First-principles data

When neutral antisite Te on the Se sublattice (Te_Se) in Pb7S2Se2Te3 (C2/m, No. 12) (42-atom cell, from the pure elements) is calculated with DFT (r2SCAN), the formation energy is 0.4 eV.
When a neutral Ti vacancy in ScTi2PtN (I4/mcm) (30-atom cell, from the pure elements) is calculated with DFT-PBEsol, the formation energy is 3.7 eV.
When neutral antisite Pt on the Au sublattice (Pt_Au) in AuPt6Rh (P4/mmm, No. 123) (32-atom cell, from the pure elements) is calculated with PET-OMAD-S (machine-learned potential), the formation energy is -0.2 eV.
When neutral antisite Mo on the W sublattice (Mo_W) (site 2 of 4) in MoW4S7Se3 (Cm, No. 8) (30-atom cell, from the pure elements) is calculated with DFT-PBEsol (remark: doubtful: it includes the strain energy of another functional's geometry), the formation energy is -0.2 eV.
We ran hybrid DFT (HSE06) on a neutral Se self-interstitial (Se_i) in Sn3Ge3Se2Te4 (P1, No. 1) (24-atom cell, from the pure elements) (remark: doubtful: it includes the strain energy of another functional's geometry) and found that its formation energy is 1.8 eV.
We ran DFT-PBEsol on a neutral Sb monovacancy (V_Sb) in chalcopyrite ZnGeSb2 (32-atom cell, from the pure elements) and found that its formation energy is 1.6 eV.
We ran DFT-PBEsol on a neutral Rh monovacancy (V_Rh) in Al6CoRh2Ru3 (Immm, No. 71) (24-atom cell, from the pure elements) and found that its formation energy is 2.9 eV.
When the neutral H interstitial (H_i) in In3Au2PtY3 (P31m, No. 157) (27-atom cell, from the pure elements) is calculated with r²SCAN+D3(BJ)-ATM, the formation energy is -0.3 eV.
When a neutral Si vacancy (site 2 of 2) in NbSi4C5 (I-4m2) (50-atom cell, from the pure elements) is calculated with PET-OMat-S (machine-learned potential), the formation energy is 4.7 eV.
When a neutral I interstitial in AgCu2I4 (P-42m) (28-atom cell, from the pure elements) is calculated with MACE-MPA-0 (machine-learned potential), the formation energy is 0.7 eV.
We ran hybrid DFT (HSE06) on the neutral Li interstitial (Li_i) in Cd5Mg3S6Se2 (Cm, No. 8) (32-atom cell, from the pure elements) (remark: doubtful: it includes the strain energy of another functional's geometry) and found that its formation energy is 0.7 eV.
When a neutral N monovacancy (V_N) in SnZrHfN (P-6m2, No. 187) (32-atom cell, from the pure elements) is calculated with r²SCAN+SOC (remark: doubtful: it includes the strain energy of another functional's geometry), the formation energy is 3.6 eV.
We ran hybrid DFT (HSE06) on a neutral Hg-on-Te antisite (next to 3 Cd and 1 Hg) in Cd4HgS3Te2 (Cm) (30-atom cell, from the pure elements) and found that its formation energy is 2.2 eV.
We ran hybrid DFT (HSE06) on neutral antisite In on the Y sublattice (In_Y) in InZn2Y2 (P4/mbm, No. 127) (30-atom cell, from the pure elements) (remark: doubtful: it includes the strain energy of another functional's geometry) and found that its formation energy is 1.1 eV.
We ran DFT-PBEsol on a neutral P monovacancy (V_P) (next to 3 Al and 1 Ga) in Al2GaN2P (P1, No. 1) (24-atom cell, from the pure elements) and found that its formation energy is 1.8 eV.
When a neutral O monovacancy (V_O) (site 1 of 2) in LuH2O2Cl (P21/m, No. 11) (24-atom cell, from the pure elements) is calculated with r²SCAN+D3(BJ)-ATM (remark: doubtful: it includes the strain energy of another functional's geometry), the formation energy is 4.5 eV.